{"formula": "2H-copper scandium oxide", "xc": "r2SCAN", "net moment [μB/atom]": 0.00}
{"formula": "Sr2ZnTaO6", "sg": "No. 148", "xc": "r²SCAN+D3", "net moment [μB/atom]": 0.10}
{"formula": "manganese pyroantimonate", "sg": "No. 144", "xc": "r²SCAN+U", "remark": "the magnetic order is undecided", "net moment [μB/atom]": 0.00}
{"formula": "TlBi", "sg": "P63/mmc", "xc": "r²SCAN+rVV10", "net moment [μB/atom]": 0.00}
{"formula": "RbCuCdTe2", "sg": "Pnma", "xc": "HSE06+D3", "net moment [μB/atom]": 0.00}
{"formula": "HfZrOs2", "sg": "No. 225", "xc": "r2SCAN", "net moment [μB/atom]": 0.00}
{"formula": "Zr3GeN", "sg": "No. 63", "xc": "r2SCAN", "net moment [μB/atom]": 0.00}
{"formula": "Cs6GaO3", "sg": "No. 71", "xc": "r2SCAN", "net moment [μB/atom]": 0.00}
{"formula": "NaThAgAs2", "sg": "No. 156", "xc": "r2SCAN", "net moment [μB/atom]": 0.00}
{"formula": "osmium disilicide", "sg": "No. 12", "xc": "PBEsol", "net moment [μB/atom]": 0.00}
{"formula": "nickel sesquioxide", "sg": "No. 12", "xc": "HSE06", "net moment [μB/atom]": 0.00}
{"formula": "PaTe5", "sg": "Cmcm", "xc": "r²SCAN+rVV10", "remark": "the magnetic order is undecided", "net moment [μB/atom]": 0.00}